r2SCAN gives Sr4Sn3Si (Pmm2) (-1.5% uniaxial strain along [001]) a longest Si–neighbour distance in the first coordination sphere of 2.779 Å and a mean strain normal to the load axis of 0.309 %.